First-principles data

We ran GGA-PBEsol on the band of the antisymmetric C-H stretch of CH3 bonded to In (4 modes per cell) at the reacting site after the step Hf-O-H* + InMe3 → Hf-O-InMe2* + CH4 (earlier: HfCl4 binds at O-H and loses Cl as HCl, then H2O replaces the grafted group's Cl with OH, releasing HCl (three times)) on Q³ α-cristobalite SiO2(101) surface (4.9 SiOH nm⁻²) (1.6 nm² supercell) (remark: not checked against measurements; noisy force constants; the product may have lower forms) and found that its infrared band strength per cell for out-of-plane polarisation is 4.9 km/mol.